Within r²SCAN, Y3NiGe3 (space group C2/m) is found to have an ε1 at 633 nm of 5.0 and an imaginary part of the dielectric function at 633 nm of 14.